First-principles data

* Mg3BN3 (space group P4/mmm), +1.5% biaxial strain in the (100) plane: GW (G₀W₀@r2SCAN) calculated bandgap 1.72 eV